Computed values

r2SCAN and r2SCAN+rVV10 gives BaAu2SnSe4 [I222, #23] (remark: signs depend on the cell's orientation) an electrons' part of the Pockels coefficient (r41) of 2.05 pm/V, an electrons' part of the Pockels coefficient (r52) of 1.75 pm/V and an electrons' part of the Pockels coefficient (r63) of 1.49 pm/V.
r2SCAN meta-GGA gives VIrSn [F-43m] (remark: signs depend on the cell's orientation) an electrons' part of the Pockels coefficient (r41) of -1.15 pm/V.
r2SCAN meta-GGA predicts that BaGa2GeS6 [P1] (remark: signs depend on the cell's orientation) has an electrons' part of the Pockels coefficient (r11) of 2.13 pm/V, an electrons' part of the Pockels coefficient (r33) of 1.01 pm/V, an electrons' part of the Pockels coefficient (r22) of 1.42 pm/V, an electrons' part of the Pockels coefficient (r43) of -1.60 pm/V, an electrons' part of the Pockels coefficient (r21) of -1.13 pm/V and an electrons' part of the Pockels coefficient (r12) of 1.21 pm/V.
r2SCAN meta-GGA gives NaSiBO4 [P63, #173] (remark: signs depend on the cell's orientation) an electrons' part of the Pockels coefficient (r13) of 0.05 pm/V, an electrons' part of the Pockels coefficient (r51) of 0.05 pm/V, an electrons' part of the Pockels coefficient (r41) of 0.00 pm/V and an electrons' part of the Pockels coefficient (r33) of -0.05 pm/V.
r2SCAN meta-GGA gives Ca2LaTaO6 [Pc] (remark: signs depend on the cell's orientation) an electrons' part of the Pockels coefficient (r23) of -0.48 pm/V, an electrons' part of the Pockels coefficient (r42) of -0.49 pm/V, an electrons' part of the Pockels coefficient (r51) of 0.37 pm/V, an electrons' part of the Pockels coefficient (r13) of 0.35 pm/V, an electrons' part of the Pockels coefficient (r11) of -0.24 pm/V and an electrons' part of the Pockels coefficient (r31) of 0.20 pm/V.
r2SCAN meta-GGA gives CuAuAl2O4 [P-6m2, #187] (remark: signs depend on the cell's orientation) an electrons' part of the Pockels coefficient (r22) of -0.01 pm/V.
r2SCAN and r2SCAN+rVV10 predicts that Ba2MgP2 [Cmc21, #36] (remark: signs depend on the cell's orientation) has an electrons' part of the Pockels coefficient (r33) of -1.78 pm/V, an electrons' part of the Pockels coefficient (r42) of 0.57 pm/V, an electrons' part of the Pockels coefficient (r23) of 0.62 pm/V, an electrons' part of the Pockels coefficient (r13) of 0.85 pm/V and an electrons' part of the Pockels coefficient (r51) of 0.83 pm/V.
r2SCAN meta-GGA predicts that Ba3MgTaNbO9 [P3m1, #156] (remark: signs depend on the cell's orientation) has an electrons' part of the Pockels coefficient (r51) of 0.22 pm/V, an electrons' part of the Pockels coefficient (r22) of 0.17 pm/V, an electrons' part of the Pockels coefficient (r13) of 0.21 pm/V and an electrons' part of the Pockels coefficient (r33) of 0.04 pm/V.
r2SCAN and r2SCAN+rVV10 predicts that TiP2S6 [R3] (remark: signs depend on the cell's orientation) has an electrons' part of the Pockels coefficient (r22) of -2.00 pm/V, an electrons' part of the Pockels coefficient (r41) of 0.00 pm/V, an electrons' part of the Pockels coefficient (r13) of 0.07 pm/V, an electrons' part of the Pockels coefficient (r33) of -0.18 pm/V, an electrons' part of the Pockels coefficient (r11) of -0.02 pm/V and an electrons' part of the Pockels coefficient (r51) of 0.12 pm/V.
r2SCAN meta-GGA gives Y3InO6 [Cmc21, #36] (remark: signs depend on the cell's orientation) an electrons' part of the Pockels coefficient (r23) of 0.22 pm/V, an electrons' part of the Pockels coefficient (r33) of 0.22 pm/V, an electrons' part of the Pockels coefficient (r13) of -0.05 pm/V, an electrons' part of the Pockels coefficient (r51) of -0.04 pm/V and an electrons' part of the Pockels coefficient (r42) of 0.21 pm/V.
r2SCAN meta-GGA predicts that Ag2CdSiTeS3 [Cm, #8] (remark: signs depend on the cell's orientation) has an electrons' part of the Pockels coefficient (r51) of -2.03 pm/V, an electrons' part of the Pockels coefficient (r13) of -2.01 pm/V, an electrons' part of the Pockels coefficient (r42) of -0.27 pm/V, an electrons' part of the Pockels coefficient (r53) of -1.19 pm/V, an electrons' part of the Pockels coefficient (r11) of -0.68 pm/V and an electrons' part of the Pockels coefficient (r31) of -1.17 pm/V.
r2SCAN meta-GGA gives HgZn2S3 [Fdd2, #43] (remark: signs depend on the cell's orientation) an electrons' part of the Pockels coefficient (r13) of 2.51 pm/V, an electrons' part of the Pockels coefficient (r23) of -2.52 pm/V, an electrons' part of the Pockels coefficient (r51) of 2.57 pm/V, an electrons' part of the Pockels coefficient (r42) of -2.55 pm/V and an electrons' part of the Pockels coefficient (r33) of -0.01 pm/V.
r2SCAN and r2SCAN+rVV10 gives BiAuSeS [R3m, #160] (remark: signs depend on the cell's orientation) an electrons' part of the Pockels coefficient (r22) of 0.60 pm/V, an electrons' part of the Pockels coefficient (r13) of 0.06 pm/V, an electrons' part of the Pockels coefficient (r33) of 0.04 pm/V and an electrons' part of the Pockels coefficient (r51) of 0.06 pm/V.
r2SCAN and r2SCAN+rVV10 predicts that BaAgAuGeS4 [C2, #5] (remark: signs depend on the cell's orientation) has an electrons' part of the Pockels coefficient (r43) of 2.90 pm/V, an electrons' part of the Pockels coefficient (r61) of -0.65 pm/V, an electrons' part of the Pockels coefficient (r32) of 2.53 pm/V, an electrons' part of the Pockels coefficient (r22) of 1.25 pm/V, an electrons' part of the Pockels coefficient (r12) of -0.57 pm/V and an electrons' part of the Pockels coefficient (r41) of -0.07 pm/V.
r2SCAN and r2SCAN+rVV10 predicts that Sn3GeS4 [Pm, #6] (remark: signs depend on the cell's orientation) has an electrons' part of the Pockels coefficient (r33) of 0.17 pm/V, an electrons' part of the Pockels coefficient (r62) of -1.73 pm/V, an electrons' part of the Pockels coefficient (r13) of -0.16 pm/V, an electrons' part of the Pockels coefficient (r23) of -0.36 pm/V, an electrons' part of the Pockels coefficient (r11) of -0.81 pm/V and an electrons' part of the Pockels coefficient (r51) of -0.13 pm/V.
r2SCAN and r2SCAN+rVV10 gives Cs3BiO3 [P213, #198] (remark: signs depend on the cell's orientation) an electrons' part of the Pockels coefficient (r41) of 0.07 pm/V.